First-principles data

Formula  Space group  System  Theory  Remark  Result
Ga$_8$P$_2$As$_3$Sb$_3$  No. 156  neutral Sb antisite on the As site (site 2 of 3), 48-atom supercell, elemental reference states  r2SCAN+rVV10  -  ΔE$_f$ 0.50 eV
Ta$_5$W$_4$Pt intermetallic  No. 123  (110) surface, 4.6 Å thick layer  SG4  -  work function Φ 4.57 eV
TiAu4  C2/m  -  DFT-HSE06  -  density of electronic states g(E) within roughly 0.4 eV on either side of the Fermi level 0.464 states/eV per atom
strontium uranium oxide SrUO$_4$  No. 166  (11$\bar{2}$0) surface, 3.9 Å thick layer  DFT-PBEsol  -  electron affinity 2.74 eV
tin platinum selenide SnPtSe$_4$  No. 164  -  r2SCAN+D3(BJ)  -  cell parameter a 3.773 angstrom; lattice parameter c 22.90 angstrom
InGaSe3  C2/m  -  HSE03  -  calculated direct band gap 1.330 eV; hole effective mass (harmonic mean over directions) 0.773 m₀
La2Cu3GaGe4  P-4m2  neutral Ga-on-Ge antisite (site 2 of 3), 30-atom cell, from the pure elements  DFT-r2SCAN  -  ΔE$_f$ -0.14 eV
magnesium chromium selenide MgCr$_5$Se$_8$  No. 119  Mo substitutional on Cr (4-fold site), 1 out of 10  WC  doubtful: the average over energy may be far from the value at the Fermi level itself, and can even change the other way  density of electronic states g(E) within roughly 0.4 eV on either side of the Fermi level 0.340 states/eV per atom; spin polarization near the Fermi level 70.13 %
Ge2O3  R-3  sheet, 1 layer  r2SCAN+rVV10  -  hole effective mass (harmonic mean over directions) 1.248 m₀
In$_4$Te$_2$SeS  No. 160  Si substitutional on In (site 1 of 4), 1 out of 16  HSE06+D3(BJ)  -  calculated largest E$_g$ near the Fermi energy 0.755 eV; calculated highest occupied to lowest unoccupied eigenvalue gap 0.000 eV
Y2Au2Bi  P4/mbm  -  optB88-vdW  -  density of electronic states g(E) within roughly 0.2 eV on either side of the Fermi level 0.571 states/eV per atom
Au$_2$InSn$_3$ intermetallic  No. 187  Zn substitutional on Au (next to 1 Au, 1 In and 6 Sn), 1 out of 12  DFT-HSE06  doubtful: it includes the strain energy of another functional's geometry  ΔE$_{sub}$ 0.31 eV